DFT results

formula; space group; case; functional; remark; result
[Fe(C2H3N3)(H2O)5]²⁺ complex in water; -; "octahedral, quintet, ligand bound by 1 ring N, protonated at ring N; ligand, in any protonation state: 1,2,4-triazole"; ωB97M-V/SMD//B3LYP-D4 with no outer waters; -; "Wiberg index of the bond between iron and the ligand's endocyclic nitrogen 0.22; smallest Wiberg bond order among the Fe–OH2 bonds 0.15; largest Wiberg index between iron and any aqua ligand 0.16"
Cu; Fm-3m; W-H pair (W on Cu's site and interstitial H), 108-site supercell, 3.23 Å apart, sharing 3 host neighbours, H beside 6 Cu; RPBE on rescaled r2SCAN geometries; not checked against measurements; binding energy (positive for attraction) -0.120 eV
the reaction Ru(Me-amd)* + O* → Ru(CH3NC(CH3)NCH2)* + OH* on Ru(10-11); -; Me-amd: N,N'-dimethylacetamidinate; rev-vdW-DF2; -; "r(C···H) of the scissile bond in the transition structure 1.44 angstrom; H-O separation at the saddle point for the nascent bond 1.16 angstrom; imaginary frequency of the transition state (magnitude, rigid slab) 1131 1/cm; transition-state net Bader charge of the adsorbate -1.04 e; zero-point energy correction to the forward activation energy -0.13 eV"
the reaction Ti(CH3)* → Ti(CH2)* + H* on Si-terminated TiSi(210) (axes b < c < a); -; -; rev-vdW-DF2; this method missed its lab check; Ea from the adsorbed reactant 1.02 eV
Si dangling bond (backed by two N and one O) with added OH near the interface of Si4O5N2 on Si(001); -; z = 1.9 Å into amorphous Si4O5N2, with z = 0 at interface 1; HSE06; "one site in one model; the site was built around H, so may be tight; a lower structure may be missing; not checked against measurements"; "energy released on binding a free OH radical (positive if bound), charge 0 throughout 5.58 eV; binding energy (positive if bound) relative to a free OH radical (Fermi level at the VBM of Si) 4.45 eV; binding energy (positive if bound) relative to a free OH radical (Fermi level at mid-gap of Si) 5.01 eV; binding energy (positive if bound) relative to a free OH radical (Fermi level at the CBM of Si) 5.58 eV"
interstitial H near the interface of Al2O3 on As-terminated In0.5Ga0.5As(001); -; defect 1.3 Å deep in In0.5Ga0.5As from its bottom As-terminated (001) face (interface 2, with Al2O3), +1 state bonded to 1 As, -1 state to 1 As; HISS; "one site in one model; shallow levels aren't counted"; charge state stable throughout the band gap of In0.5Ga0.5As 1 e
reaction Ir(EtCp)(cod)* → Ir(cod)* + (EtCp)* on Ir(211); -; cod: 1,5-cyclooctadiene; rev-vdW-DF2; this method missed its lab check; "Ea from the adsorbed reactant 0.54 eV; ETS relative to the gas-phase reactant -3.81 eV"
fluorite-type AuIn2; -; -; PBEsol; not checked against measurements; product of bulk resistivity and electron mean free path, ρ₀λ, for constant mean free path 11.1 ×10⁻¹⁶ Ω m²
SiCl4 on clean InP(110); -; intact molecule, surface coverage 0.68 nm^-2; ωB97M-V//r2SCAN+rVV10; "the same calculation in r2SCAN+rVV10 missed its lab check; at best metastable, as a reacted form is lower in r2SCAN+rVV10"; ΔE_ads (negative means binding) -0.63 eV
Σ25 (534)[11-2] symmetric tilt grain boundary in rock-salt TiN; -; -; r²SCAN; -; distance from the center of the largest interstitial hole to the nearest nucleus 1.98 angstrom
monoclinic zirconia; P21/c; substitutional Ru impurity at the Zr site (Ru_Zr); r²SCAN; the spin is unsure; μ_Ru in the PAW sphere at defect charge state q = -1 0.88 Bohr magnetons
ordered In0.125Al0.875N; Cm; substitutional Sn impurity at the In site (Sn_In), alloy with ordered site occupancies; r2SCAN with HSE06 band edges; "a further charge may be stable; this method missed its lab check"; "highest stable charge state 1 e; minimum stable charge state 0.00 e"